rev-vdW-DF2 gives the band of the Si-O stretch of O bonded to Mg and Si (one mode per cell) at the reacting site after the step Mg-O-H* + Hf(NMe2)4 → Mg-O-Hf(NMe2)3* + HNMe2 (earlier: MgCp2 binds at O-H and loses Cp as CpH, then H2O replaces the grafted group's Cp with OH, releasing CpH) on (101) surface of α-cristobalite SiO$_{2}$ with 4.9 Q³ silanols/nm² (simulation cell of 1.6 nm²) (remark: the product may have lower forms) a mean length of the stretching bonds of 1.583 Å.